Computed values

diamond cubic Si (Fd-3m), interstitial Ta, charge +1, spin 1, about C3v symmetry, nucleus: Si with 4 Si at 2.34 to 2.46 Å and 1 Ta at 2.81 Å, 2.81 Å from the atom with the most spin, mean of 3 alike by HSE06 (remark: the ground state is unsure; sensitive to the k-mesh; the isotropic part lacks core polarization) → isotropic ²⁹Si hyperfine coupling a 1.59 MHz, axial ²⁹Si hyperfine coupling b (A∥ = a + 2b) -2.40 MHz